Calculated properties

crystal; space group; functional; bulk modulus [GPa]
VIn₃O₇; Cmcm, #63; r²SCAN+U; 169
eta2-CuAl; C2/m; DFT (r2SCAN); 127